| formula | space group | case | functional | remark | lattice contribution to the thermal conductivity along b at room temperature (Boltzmann transport, ML interatomic potential) [W/m-K] | phonon thermal conductivity along the c axis at room temperature from the BTE with an ML potential [W/m-K] |
|---|---|---|---|---|---|---|
| Mg7NiO8 | R-3m, rhombohedral | temperature: 300 | Boltzmann equation in PET-OMat, on a structure that the potential relaxed and DFT didn't | without scattering by spins | 22.13 | 13.89 |
| CrBO3 | R-3c, rhombohedral | temperature: 300 | Boltzmann equation in PET-OMat, on a structure that the potential relaxed and DFT didn't | without scattering by spins | 49.40 | 48.67 |